Computed values

We ran HSEsol on hexagonal NiGaO₃ in P6₃/mmc, #194 and found that its electronic DOS in a window of about ±0.2 eV centered on the Fermi energy is 0.140 states/eV per atom, its spin polarization near the Fermi level is 100 % and its maximum local spin moment is 1.234 μB.

We ran DFT-HSE06 on SnV3CGe3 in P3m1 (on the lattice of SnSi3CGe3) and found that its electronic DOS in a window of about ±0.2 eV centered on the Fermi energy is 0.279 states/eV per atom, its spin polarization near the Fermi level is 92.23 % and its maximum local spin moment is 1.823 μB.

We ran r²SCAN+SOC on hexagonal Ti₆ZnSn₂ in P6̄2m, #189 and found that its electronic DOS in a window of about ±0.2 eV centered on the Fermi energy is 0.917 states/eV per atom.

We ran vdW-DF3-opt1 on rock-salt niobium carbide and found that its electronic DOS in a window of about ±0.2 eV centered on the Fermi energy is 0.368 states/eV per atom and its average band velocity magnitude at EF is 8.018 10⁵ m/s.

We ran DFT-r2SCAN on CdPdNiIn in F-43m and found that its electronic DOS in a window of about ±0.2 eV centered on the Fermi energy is 0.451 states/eV per atom, its average band velocity magnitude at EF is 8.044 10⁵ m/s, its intraband plasma frequency ωp (isotropic average) is 7.137 eV and its directionally averaged resistivity–mean free path product is 8.237 10⁻¹⁶ Ω m².

When rhombohedral InAl₃N₃As in R3m, #160 (under biaxial strain of +1.5% in the (0001) plane, other dimensions fixed) is calculated with DFT-r2SCAN, the electronic DOS in a window of about ±0.2 eV centered on the Fermi energy is 0.095 states/eV per atom, the elastic strain energy is 5.498 meV atom⁻¹ and the half-trace of the in-plane stress tensor (compression negative) is 4.084 GPa.

When tetragonal V₂Cr₃ in I4/mmm, #139 (ε_biax = +1% in the (110) plane) is calculated with DFT-HSE06, the electronic DOS in a window of about ±0.2 eV centered on the Fermi energy is 0.531 states/eV per atom, the elastic strain energy is 2.101 meV atom⁻¹ and the half-trace of the in-plane stress tensor (compression negative) is 2.914 GPa.

When trigonal SnGeSi in P3m1, #156 is calculated with optB88-vdW, the electronic DOS in a window of about ±0.2 eV centered on the Fermi energy is 0.050 states/eV per atom.

When orthorhombic PdNi₃Si₄ in Amm2, #38 (ε_biax = +2% in the (100) plane) is calculated with DFT-HSE06, the electronic DOS in a window of about ±0.2 eV centered on the Fermi energy is 0.200 states/eV per atom.

We ran DFT-r2SCAN on tetragonal Ir₂ZnGa in P4/mmm, #123 and found that its electronic DOS in a window of about ±0.2 eV centered on the Fermi energy is 0.199 states/eV per atom, its average band velocity magnitude at EF is 10.80 10⁵ m/s, its intraband plasma frequency ωp (isotropic average) is 6.875 eV, its unscreened plasma energy in the basal plane is 6.958 eV, its ħω_p,c is 6.705 eV and its directionally averaged resistivity–mean free path product is 11.16 10⁻¹⁶ Ω m².

When monoclinic Sc₂Ti₄C₃ in C2/m, #12 is calculated with DFT-PBEsol, the electronic DOS in a window of about ±0.2 eV centered on the Fermi energy is 0.676 states/eV per atom, the isotropic shear modulus μ (Hill approximation) is 71.30 GPa, the VRH-averaged elastic modulus E is 177.8 GPa, the Hill-averaged Poisson ratio is 0.247, the longitudinal sound speed in the polycrystalline material is 7.153 km s⁻¹ and the polycrystalline transverse sound velocity is 4.148 km s⁻¹.

When tetragonal TiGe in P4/mmm, #123 is calculated with rev-vdW-DF2, the electronic DOS in a window of about ±0.2 eV centered on the Fermi energy is 0.575 states/eV per atom and the average band velocity magnitude at EF is 3.935 10⁵ m/s.

We ran DFT-r2SCAN on CaGa3Al in I4mm and found that its electronic DOS in a window of about ±0.2 eV centered on the Fermi energy is 0.172 states/eV per atom.

We ran DFT-HSE06 on trigonal NiPtAs₂ in P3̄m1, #164 and found that its electronic DOS in a window of about ±0.2 eV centered on the Fermi energy is 0.354 states/eV per atom, its average band velocity magnitude at EF is 7.918 10⁵ m/s, its isotropic shear modulus μ (Hill approximation) is 41.52 GPa, its VRH-averaged elastic modulus E is 114.4 GPa, its elastic constant C11 is 215.5 GPa and its elastic constant C12 is 136.1 GPa.

When trigonal Sn₆SiC in P3m1, #156 is calculated with PBEsol+SOC, the electronic DOS in a window of about ±0.2 eV centered on the Fermi energy is 0.280 states/eV per atom.

When Sr2Pt2Sn in Immm is calculated with DFT-r2SCAN, the electronic DOS in a window of about ±0.2 eV centered on the Fermi energy is 0.504 states/eV per atom, the intraband plasma frequency ωp (isotropic average) is 4.104 eV and the directionally averaged resistivity–mean free path product is 18.70 10⁻¹⁶ Ω m².